Task: estimate the DD-RSH-CAM result for Pd on Sc's site in ScAl7N8 [Cm] (an ordered alloy).
Answer: d_min(Pd–N), q = -3 2.17 angstrom and magnitude of the Pd displacement from its lattice site for defect charge -3 0.51 angstrom